First-principles data

Q: What does LDA give for the ordered Sn₀.₅Si₀.₅O₂(010) surface (space group Cmmm) (12.9 Å slab) (remark: doubtful: it includes the strain energy of another functional's geometry)?
A: The γ_surf is 1.50 J m⁻².

Q: What does r2SCAN give for the MoSi2-type Ti₂Zn(001) surface (10.7 Å slab) (remark: doubtful: it includes the strain energy of another functional's geometry)?
A: The γ_surf is 2.50 J m⁻².

Task: estimate the rigid-ion Morse (force field) result for the ordered Ba₀.₂Sr₀.₈O(010) surface (space group Immm) (7.8 Å slab).
Answer: γ_surf 0.57 J m⁻²

Q: What does PBE give for the ordered PbS₀.₇₅Se₀.₂₅(101̄0) surface (space group R3̄m) (6.2 Å slab)?
A: The γ_surf is 0.37 J m⁻².